Relaxed structures from a DFT study of a free-standing (100) film of 8 cation layers cut from tetragonal (P42/nmc) HfO2; indexed on a 3.6 × 3.6 × 5.2 Å cell, bare

They can include metastable forms, forms that only their symmetry keeps from distorting, and reference structures, such as a clean host or a free molecule. Many lattices were held, and may come from another functional. Learned potentials proposed many of the starting structures, and made any amorphous part.

A film (16 Hf and 32 O atoms), relaxed in r2SCAN+rVV10:
48
Lattice="5.1571 0 0 0 7.1306 0 0 0 27.2" pbc="T T F"
O 0.562 1.784 6.982
O 2.981 1.79 7.048
O 2.981 5.349 7.048
O 0.562 5.353 6.981
Hf 1.699 0.004 7.359
Hf 1.698 3.569 7.357
Hf 4.34 1.786 8.541
Hf 4.34 5.352 8.541
O 0.311 0.003 8.806
O 0.306 3.569 8.801
O 2.972 0.004 8.914
O 2.963 3.569 8.919
O 3.95 1.79 10.658
O 3.95 5.348 10.658
O 1.433 1.789 10.807
O 1.433 5.349 10.807
Hf 2.448 0.004 10.957
Hf 2.446 3.569 10.955
Hf 5.126 1.769 12.356
Hf 5.126 5.369 12.356
O 1.03 0.004 12.551
O 3.646 0.004 12.555
O 1.032 3.569 12.561
O 3.684 3.569 12.561
O 4.411 1.681 14.331
O 4.411 5.456 14.331
Hf 2.866 3.569 14.448
O 1.858 1.835 14.453
O 1.857 5.303 14.452
Hf 2.891 0.004 14.57
O 1.299 0.004 15.963
O 4.114 3.569 16.025
Hf 0.364 1.779 16.067
Hf 0.363 5.36 16.066
O 3.965 0.004 16.321
O 1.497 3.57 16.31
O 1.953 1.654 17.894
Hf 3.008 3.57 17.868
O 1.955 5.485 17.898
O 4.522 1.986 18.012
O 4.524 5.151 18.01
Hf 3.207 0.005 18.349
Hf 0.693 1.856 19.557
O 2.074 3.568 19.611
Hf 0.689 5.282 19.557
O 4.668 0.001 19.716
O 1.918 0.01 19.934
O 4.919 3.57 20.219

A film (16 Hf and 32 O atoms), relaxed in r2SCAN+rVV10:
48
Lattice="5.1571 0 0 0 7.1306 0 0 0 27.9" pbc="T T F"
O 3.16 1.967 6.976
O 0.728 6.204 7.209
O 3.187 5.399 7.75
Hf 2.194 0.311 7.756
O 0.87 1.88 7.819
Hf 2.262 3.524 7.785
Hf 4.877 5.751 8.85
O 0.623 3.98 8.975
O 3.668 0.395 9.265
Hf 5.024 2.031 9.537
O 3.253 3.19 9.476
O 1.128 0.102 9.629
O 4.027 5.454 10.879
O 1.048 2.427 11.109
Hf 2.655 7.046 11.172
Hf 2.705 3.635 11.446
O 1.542 5.267 11.353
O 3.763 1.688 11.548
O 1.129 0.277 12.599
Hf 0.108 5.469 12.765
O 4.055 3.811 13.007
Hf 0.1 1.969 13.051
O 3.602 6.672 13.09
O 1.471 3.529 13.282
O 3.816 1.769 14.57
O 0.844 5.795 14.621
Hf 2.558 7.047 14.812
O 1.242 1.53 14.964
Hf 2.603 3.342 15.009
O 3.396 5.164 15.295
O 1.005 3.622 16.262
O 3.867 0.14 16.448
Hf 5.081 5.307 16.445
Hf 0.066 1.728 16.724
O 1.295 6.838 16.844
O 3.735 3.188 16.909
O 1.489 1.814 18.264
Hf 2.728 6.908 18.299
O 4.391 5.592 18.422
O 4.121 1.357 18.703
O 1.874 4.938 18.684
Hf 2.952 3.232 18.973
O 1.767 7.045 20.027
Hf 0.369 5.375 20.07
Hf 0.447 1.507 20.151
O 4.584 3.521 20.178
O 1.902 2.826 20.614
O 4.679 6.927 20.924

A film (16 Hf and 32 O atoms), relaxed in r2SCAN+rVV10:
48
Lattice="5.1571 0 0 0 7.1306 0 0 0 27.2" pbc="T T F"
O 0.543 1.791 6.983
O 2.962 1.786 7.048
O 0.543 5.352 6.983
O 2.961 5.358 7.048
Hf 1.679 0.006 7.359
Hf 1.679 3.571 7.36
Hf 4.32 1.79 8.541
Hf 4.32 5.354 8.541
O 0.283 0.006 8.8
O 0.288 3.571 8.805
O 2.941 0.007 8.922
O 2.949 3.572 8.916
O 3.933 1.786 10.66
O 3.932 5.358 10.66
O 1.417 1.787 10.806
O 1.417 5.358 10.804
Hf 2.433 0.007 10.96
Hf 2.435 3.572 10.961
Hf 5.114 1.807 12.354
Hf 5.113 5.339 12.352
O 1.016 3.574 12.549
O 1.02 0.007 12.562
O 3.673 0.008 12.564
O 3.634 3.572 12.559
O 4.417 1.894 14.336
O 4.418 5.251 14.334
Hf 2.875 0.008 14.459
O 1.865 1.742 14.457
O 1.867 5.404 14.461
Hf 2.899 3.573 14.579
O 4.126 0.007 16.031
O 1.311 3.572 15.973
Hf 0.374 1.798 16.069
Hf 0.374 5.348 16.07
O 1.51 0.01 16.317
O 3.978 3.576 16.326
Hf 3.023 0.009 17.879
O 1.971 1.923 17.907
O 1.969 5.226 17.901
O 4.539 1.592 18.013
O 4.537 5.555 18.017
Hf 3.221 3.575 18.355
O 2.086 0.006 19.62
Hf 0.702 1.723 19.562
Hf 0.706 5.426 19.561
O 4.68 3.57 19.723
O 1.931 3.582 19.94
O 4.927 0.011 20.217

A film (16 Hf and 32 O atoms), relaxed in r2SCAN+rVV10:
48
Lattice="5.1571 0 0 0 7.1306 0 0 0 27.9" pbc="T T F"
O 3.339 1.925 6.985
O 0.992 5.95 7.286
O 3.457 5.361 7.673
Hf 2.396 0.213 7.751
O 1.077 1.846 7.831
Hf 2.505 3.505 7.799
Hf 5.056 5.575 8.922
O 3.867 0.364 9.216
O 1.103 3.935 9.295
O 3.729 3.345 9.412
Hf 0.161 1.926 9.581
O 1.315 7.052 9.597
O 1.695 2.007 10.922
O 4.225 5.588 10.935
Hf 2.767 0.076 11.176
Hf 2.847 3.641 11.331
O 4.182 1.67 11.433
O 1.798 5.333 11.591
O 1.384 0.298 12.815
O 4.234 3.765 12.818
Hf 0.19 5.466 12.801
Hf 0.055 1.876 13.216
O 1.578 3.322 13.196
O 3.928 6.962 13.172
O 3.798 1.957 14.726
O 0.99 5.601 14.703
Hf 2.515 7.045 14.683
O 1.187 1.492 15.084
Hf 2.381 3.454 15.097
O 3.491 5.156 15.082
O 0.774 3.588 16.308
O 3.549 0.121 16.465
Hf 4.882 5.281 16.565
Hf 4.963 1.714 16.725
O 3.506 3.332 16.963
O 0.88 6.912 16.977
O 1.259 1.868 18.301
Hf 2.413 6.994 18.318
O 4.004 5.577 18.485
O 1.475 4.984 18.609
O 3.864 1.425 18.683
Hf 2.677 3.343 18.978
Hf 0.179 1.578 20.149
Hf 0.068 5.42 20.098
O 1.496 7.075 20.068
O 4.281 3.561 20.226
O 1.591 2.959 20.615
O 4.391 6.999 20.915
